Crystal	Space group	Case	Theory	Remark	Result	experimental value
TaW₇	Immm	-	rev-vdW-DF2	-	DOS near EF (about ±0.2 eV) 0.370 states/eV per atom	-
FeGe₂	I4/mcm	uniaxial strain ∥ [100]: +2%	GGA-PBEsol	doubtful: the average over energy may be far from the value at the Fermi level itself, and can even change the other way	DOS near EF (about ±0.2 eV) 0.480 states/eV per atom	-
Mn₂FeCoC₄	I4̄	-	HSE06	-	DOS near EF (about ±0.2 eV) 0.263 states/eV per atom; spin polarization around the Fermi energy 5.68 %; max. atomic spin moment ms 2.200 Bohr magnetons	-
BaRh₃Zn₂	P6/mmm	(0001) in-plane biaxial strain of -3.6%, no out-of-plane cell relaxation	HSE06	doubtful: the average over energy may be far from the value at the Fermi level itself, and can even change the other way	DOS near EF (about ±0.2 eV) 0.388 states/eV per atom	-
WC-type MoN	-	-	OFR2	-	DOS near EF (about ±0.2 eV) 0.549 states/eV per atom; Fermi-surface average of vF 6.244 10⁵ m/s	-
InGa2BSb4	R3m	-	HSE06	-	DOS near EF (about ±0.2 eV) 0.035 states/eV per atom	-
Ga₄NAs₂P	R3m	P = 2.5 GPa	mBEEF	-	DOS near EF (about ±0.2 eV) 0.050 states/eV per atom	-
Ru₉Ni	P6̄m2	-	LDA	-	DOS near EF (about ±0.2 eV) 0.911 states/eV per atom	-
NiO	Pm3̄m	-	SCAN+rVV10	not the ground state	DOS near EF (about ±0.2 eV) 1.005 states/eV per atom; Fermi-surface average of vF 2.099 10⁵ m/s; spin polarization around the Fermi energy -100 %; max. atomic spin moment ms 1.489 Bohr magnetons	NiO (rock salt, Fm-3m): ordered moment 2 μB (for Ni)
BaPbAu₂As₂	P3̄m1	same cell size and shape as BaCaAu₂As₂	r²SCAN	-	DOS near EF (about ±0.2 eV) 0.111 states/eV per atom	-
Hf₄C₂GeZn	P6̄m2	-	mBEEF	-	DOS near EF (about ±0.2 eV) 0.423 states/eV per atom	-
HfTiNbSn	P4mm	biaxially strained by -1.6% in the (001) plane	HSE06	-	DOS near EF (about ±0.2 eV) 0.453 states/eV per atom; Fermi-surface average of vF 5.124 10⁵ m/s; strain energy 6.771 meV/atom; half-trace of the in-plane stress tensor (compression negative) -3.511 GPa	-
Re3Ir	Pm-3m	-2% biaxial strain in the (001) plane	LDA	-	DOS near EF (about ±0.2 eV) 0.710 states/eV per atom; Fermi-surface average of vF 5.722 10⁵ m/s	-
Cr₂N	I4₁/amd	-	r²SCAN	-	DOS near EF (about ±0.2 eV) 0.974 states/eV per atom; energy relative to the P3̄1m phase 67.39 meV/atom	-
Ag₃Ru₄	R3̄m	-	r2SCAN-L	-	DOS near EF (about ±0.2 eV) 0.976 states/eV per atom	-
Mn2SiGe	P21	-	r²SCAN	-	DOS near EF (about ±0.2 eV) 0.363 states/eV per atom; spin polarization around the Fermi energy -28.14 %; max. atomic spin moment ms 2.446 Bohr magnetons	-
Sc₃HfCo₄	Pmmm	biaxially strained by +0.75% in the (001) plane	BEEF-vdW	-	DOS near EF (about ±0.2 eV) 0.425 states/eV per atom; spin polarization around the Fermi energy 47.15 %; max. atomic spin moment ms 0.635 Bohr magnetons	-
Nb₂V₃Mo	R3̄m	biaxially strained by -1% in the (0001) plane	r2SCAN+SOC	doubtful: the average over energy may be far from the value at the Fermi level itself, and can even change the other way	DOS near EF (about ±0.2 eV) 0.676 states/eV per atom	-
SnMoS₂Se₂	P3̄m1	-	LDA (VWN)	-	DOS near EF (about ±0.2 eV) 0.281 states/eV per atom	-
MnPd	P4/mmm	P = 3 GPa	OFR2	not the ground state	DOS near EF (about ±0.2 eV) 0.354 states/eV per atom; Fermi-surface average of vF 6.866 10⁵ m/s; spin polarization around the Fermi energy -28.69 %; max. atomic spin moment ms 3.986 Bohr magnetons	MnPd (CuAuI type, P4/mmm) at ambient pressure: ordered moment 4.4 μB (for Mn, 298 K, neutron diffraction)
Cs₂NbBr₄I₂	I4/mmm	same cell size and shape as Rb₂NbBr₄I₂	GGA-PBEsol	-	DOS near EF (about ±0.2 eV) 0.981 states/eV per atom	-
Ta5Ti3	Im-3m	-	GGA-PBEsol	-	DOS near EF (about ±0.2 eV) 1.739 states/eV per atom; modulus of rigidity (Hill average) 42.19 GPa; Young's modulus (Voigt–Reuss–Hill average) 116.9 GPa; elastic constant C11 213.3 GPa; elastic constant C12 147.9 GPa; elastic constant C44 50.03 GPa	-
In₂ZnN	Cmcm	uniaxial strain ∥ [100]: +3%, transverse dimensions constant	LDA	-	DOS near EF (about ±0.2 eV) 0.239 states/eV per atom	-
Y₈Au	P6̄2m	-	GGA-PBEsol	-	DOS near EF (about ±0.2 eV) 1.174 states/eV per atom	-
Cr2ZnC	R-3m	-	HSE06	-	DOS near EF (about ±0.2 eV) 0.584 states/eV per atom; Fermi-surface average of vF 3.908 10⁵ m/s	-
PtCu6Al	P-6m2	-	r2SCAN-L	doubtful	DOS near EF (about ±0.2 eV) 0.343 states/eV per atom	-
B27-TiB	-	-	r2SCAN+SOC	-	DOS near EF (about ±0.2 eV) 0.458 states/eV per atom	-
MoRu₈	I4/mmm	-	HSE06	-	DOS near EF (about ±0.2 eV) 0.845 states/eV per atom	-
Fe₃Co₃Pt₂	Fmmm	biaxially strained by -2.25% in the (010) plane	HSE06	doubtful: the cells may be in different spin or electronic states, so their differences needn't come from the stated change	DOS near EF (about ±0.2 eV) 0.321 states/eV per atom; spin polarization around the Fermi energy -50.00 %; max. atomic spin moment ms 3.353 Bohr magnetons	-
CaLa2Ag6	P6/mmm	-	GGA-PBEsol	-	DOS near EF (about ±0.2 eV) 0.801 states/eV per atom; modulus of rigidity (Hill average) 16.56 GPa; Young's modulus (Voigt–Reuss–Hill average) 45.20 GPa; elastic constant C11 109.5 GPa; elastic constant C12 79.43 GPa; elastic constant C13 43.90 GPa	-
BaCuTeO6	P312	-	WC	-	DOS near EF (about ±0.2 eV) 0.546 states/eV per atom	-
Sc₃CoGa₃Ge₂	P6̄2m	uniaxial strain ∥ [11̄00]: -1.5%	r²SCAN	-	DOS near EF (about ±0.2 eV) 0.281 states/eV per atom; strain energy 1.990 meV/atom; axial stress under uniaxial loading (tensile positive) -2.556 GPa	-